First-principles data

crystal	space group	system	method	work function φ [eV]
TaW3S8	Cm	atomically thin sheet, 1 ML	optB86b-vdW	5.83
TaNi3	Pmmn	(100) surface, 6.4 Å film	optB88-vdW	4.90
TiSiGe	P2/c	(001)-oriented surface, 6.0 Å slab	DFT (PBE)	4.49
Co	-	(110) film, about 9 Å thick, with Pd for the outermost Co	DFT (PBE)	4.67